DFT results

the reaction Al(CH3)2F* → Al(CH3)F* + CH3* on W(110) by r2SCAN+rVV10//rev-vdW-DF2 (remark: the same calculation in rev-vdW-DF2 missed its lab check; no saddle, as the path falls straight to the products; the top lies below the separated reactants or products) → maximum energy along the proposed reaction path, relative to the gas-phase reactant -2.41 eV